* CaNi5In7 (space group Imm2): DFT (r2SCAN) colour CIELAB (L*) 76, colour CIELAB (a*) 1, colour CIELAB (b*) -1, colour CIELAB (C*) 2
* RuRhPt (space group Pmmn): DFT (r2SCAN) colour CIELAB (L*) 91, colour CIELAB (a*) 0.00, colour CIELAB (b*) 2, colour CIELAB (C*) 2
* Ni10DySi2 (space group P4/nmm): DFT (r2SCAN) colour CIELAB (L*) 82, colour CIELAB (a*) 0.00, colour CIELAB (b*) 1, colour CIELAB (C*) 1
* RhV15 (space group Pm-3m): DFT (r2SCAN) colour CIELAB (L*) 79, colour CIELAB (a*) 1, colour CIELAB (b*) 1, colour CIELAB (C*) 2
* InMgLa2 (space group Pmmm): DFT (r2SCAN) colour CIELAB (L*) 82, colour CIELAB (a*) -1, colour CIELAB (b*) 5, colour CIELAB (C*) 5
* Y3NiGa10 (space group Pmmm): DFT (r2SCAN) colour CIELAB (L*) 80, colour CIELAB (a*) 0.00, colour CIELAB (b*) 2, colour CIELAB (C*) 2
* Pt4IrNb5 (space group P4/mmm): DFT (r2SCAN) colour CIELAB (L*) 83, colour CIELAB (a*) -1, colour CIELAB (b*) 5, colour CIELAB (C*) 5
* Pd5NbAs (space group P4/mmm): DFT (r2SCAN) colour CIELAB (L*) 80, colour CIELAB (a*) 3, colour CIELAB (b*) 1, colour CIELAB (C*) 3
* Zr3GeAs2 (space group Immm): DFT (r2SCAN) colour CIELAB (L*) 72, colour CIELAB (a*) -2, colour CIELAB (b*) -3, colour CIELAB (C*) 4
* Zn5PtLa6 (space group Cmmm): DFT (r2SCAN) colour CIELAB (L*) 83, colour CIELAB (a*) -4, colour CIELAB (b*) 0.00, colour CIELAB (C*) 4
* TiMo2Se4S2 (space group P3m1): r²SCAN+rVV10 colour CIELAB (L*) 69, colour CIELAB (a*) -4, colour CIELAB (b*) -2, colour CIELAB (C*) 5
* NiCuSb4 (space group P21/c): DFT (r2SCAN) colour CIELAB (L*) 86, colour CIELAB (a*) 0.00, colour CIELAB (b*) 0.00, colour CIELAB (C*) 0.00
* Rh3CoY4 (space group P4/mmm): DFT (r2SCAN) colour CIELAB (L*) 73, colour CIELAB (a*) 5, colour CIELAB (b*) 4, colour CIELAB (C*) 6
* CaMgPtIn (space group Cmc21): DFT (r2SCAN) colour CIELAB (L*) 76, colour CIELAB (a*) 9, colour CIELAB (b*) 2, colour CIELAB (C*) 9
* Au2NiLa (space group Cmcm): DFT (r2SCAN) colour CIELAB (L*) 78, colour CIELAB (a*) 0.00, colour CIELAB (b*) 7, colour CIELAB (C*) 7
* Cu10HfY (space group Pmmm): DFT (r2SCAN) colour CIELAB (L*) 82, colour CIELAB (a*) 2, colour CIELAB (b*) 8, colour CIELAB (C*) 8